Calculated properties

NiCuAl (Cmcm) was studied in SevenNet-l3i5 (machine-learned potential) (remark: doubtful: it relaxed to a cell whose proportions differ from the given one's by over 8%), where its formation energy equals -0.44 eV per atom.
Within r2SCAN+SOC, Pt2AgAuGa4 (Pm) (remark: doubtful: it includes the strain energy of another functional's geometry) is found to have a formation energy of -0.41 eV per atom.